DFT results

| crystal | measured | functional | valence offset (film less substrate) [eV] | conduction offset (film less substrate) [eV] |
|---|---|---|---|---|
| KLuS2(10-14)/rhombohedral GeTe(11-20) junction | - | r²SCAN+rVV10 with HSE06 band edges | -1.38 | 1.20 |
| Y3Al5O12(110)/Sr2TiO4(110) junction | - | r²SCAN+rVV10 with HSE06 band edges | -0.881 | 1.83 |
| BeTe(110)/Ba2SnO4(001) junction | - | r²SCAN+rVV10 with HSE06 band edges | 2.27 | 0.234 |
| P63/mmc BN(0001) on P-3m1 Mg3Sb2(01-11), fit 3 | - | r²SCAN+rVV10 with HSE06 band edges | -1.50 | 3.50 |
| CaZrO3(010)/BaSnO3(100) junction | - | r²SCAN+rVV10 with HSE06 band edges | 0.370 | 3.42 |
| SiO2(001) [P4_12_12]/Ta2O5(110) junction, fit 2 | the interface of SiO2 with Ta2O5: conduction band offset 3.1 eV (in size, film) | r²SCAN+rVV10 with HSE06 band edges | -1.04 | 1.83 |
| ZnTe(110)/Ge3N4(10-10) junction | - | r²SCAN+rVV10 with HSE06 band edges | 2.00 | 0.214 |
| F-43m SiC(110) on Ama2 Sr2GeSe4(010), fit 2 | - | r²SCAN+rVV10 with HSE06 band edges | -0.327 | -0.736 |